{"compound": "single H atom inserted into amorphous Ir45Ta55", "system": "mean of the supercells, without zero-point correction", "method": "RPBE on rescaled r2SCAN geometries", "remark": "the same calculation in r2SCAN missed its lab check on diffusion barriers; a learned potential made the glass", "energy of solution per solute atom at the most favorable site with respect to gas-phase H2 [eV]": -0.26}
{"compound": "an extra O atom in amorphous Ti35Si22N43", "system": "in one cell, at the most stable site, with nearby atoms Ti 1.94, Ti 1.98, Ti 2.05, Ti 2.39 Å away, without zero-point energy", "method": "RPBE on rescaled r2SCAN geometries", "remark": "not checked against measurements; a learned potential made the glass", "incorporation energy per atom at the most stable site (triplet O2 gas reference) [eV]": -3.24}
{"compound": "single N atom inserted into amorphous Ru50Ta50", "system": "in one cell, at the most stable site, with nearby atoms Ta 2.04, Ta 2.06, Ru 2.09, Ta 2.09, Ta 2.17 Å away, without zero-point energy", "method": "PBEsol on rescaled r2SCAN geometries", "remark": "not checked against measurements; a learned potential made the glass", "energy of solution per solute atom at the most favorable site with respect to gas-phase N2 [eV]": -2.17}
{"compound": "single N atom inserted into amorphous WSi2", "system": "mean of the supercells, without zero-point correction", "method": "r2SCAN", "remark": "not checked against measurements; a learned potential made the glass", "energy of solution per solute atom at the most favorable site with respect to gas-phase N2 [eV]": -0.88}
{"compound": "an extra C atom in amorphous Ru50Ta50", "system": "mean over cells, without zero-point energy", "method": "PBEsol on rescaled r2SCAN geometries", "remark": "not checked against measurements; a learned potential made the glass", "solution energy at the most stable site (per atom, from diamond) [eV]": -0.93}
{"compound": "single N atom inserted into amorphous W2N", "system": "in one cell, at the most stable site, with nearby atoms W 2.10, W 2.12, W 2.12, W 2.16, W 2.21, W 2.22 Å away, without zero-point energy", "method": "r2SCAN", "remark": "not checked against measurements; a learned potential made the glass", "energy of solution per solute atom at the most favorable site with respect to gas-phase N2 [eV]": -1.46}
{"compound": "single F atom inserted into amorphous TiSi", "system": "mean of the supercells, without zero-point correction", "method": "PBEsol on rescaled r2SCAN geometries", "remark": "not checked against measurements; a site's energy may be too low, if the glass itself settled; a most stable site has a host atom moved to another place, and a lower one may have been missed; a learned potential made the glass", "energy of solution per solute atom at the most favorable site with respect to gas-phase F2 [eV]": -2.98}
{"compound": "single F atom inserted into amorphous Ru50Ta50", "system": "energetically most favourable site in one cell, with tantalum neighbours 2.09, 2.20, 2.30 and 2.42 Å away, ZPVE omitted", "method": "r2SCAN", "remark": "not checked against measurements; a learned potential made the glass", "energy of solution per solute atom at the most favorable site with respect to gas-phase F2 [eV]": -2.54}